## MgLaNi2Bi2 (P-3m1)
r2SCAN meta-GGA results
average DOS within approximately ±0.2 eV of the Fermi level: 0.576 states/eV per atom

## cubic SnSrBa (No. 216)
r2SCAN meta-GGA results
cell volume per atom: 46.5 Å³/atom